Simulation summary

Crystal	System	Method	Remark	Binding energy of occupied level 4, counted from the highest, with levels of like energy grouped [eV]	Binding energy of occupied level 5, counted from the highest, with levels of like energy grouped [eV]	Binding energy of occupied level 6, counted from the highest, with levels of like energy grouped [eV]	Binding energy of occupied level 7, counted from the highest, with levels of like energy grouped [eV]
gaseous C2F2	name: difluoroacetylene	G0W0@ωB97X-D3(BJ)//ωB97X-D3(BJ)	not checked against measurements	20.8	21.7	25.9	40.2